First-principles data

a bilayer of ZrSSe (S-Zr-Se from the bottom) on PtSe2 sliding from AbC AbC to AbC BcA stacking, sites lettered from the bottom, anions in capitals, strained to a common lattice | LDA (remark: not checked against measurements) | lattice constant 3.668 Å | change in the electrostatic potential step (vacuum above minus below) -168.4 mV | switchable 2D polarization (half the magnitude of the change in the vertical dipole per area) 0.745 pC/m | sliding barrier (out of AbC AbC stacking) 41.48 meV per unit cell | sliding barrier per area (out of AbC AbC stacking) 3.560 meV/Å² | sliding barrier (out of AbC BcA stacking) 5.62 meV per unit cell
amorphous In-Ga-Zn oxide (In:Ga:Zn = 3:1:1), O atom (bonded to 2 In, 1 Ga and 1 Zn; 3.78 Å from the defect) at an O vacancy with one H 2.8 Å away (charge -1; as H on metal; the missing O was bonded to 3 In; the metals nearest to the vacant site are In at 1.6 Å, In at 1.8 Å, In at 2.3 Å, In at 3.2 Å and Ga at 3.6 Å) | LAK on r2SCAN geometries (remark: such values missed their lab check; a learned potential made the glass; it may ionize in a larger cell; metals trap two of the electrons, and in HSE06 such forms are almost never as stable as charge +1) | quadrupole coupling C_Q of ¹⁷O 1.69 MHz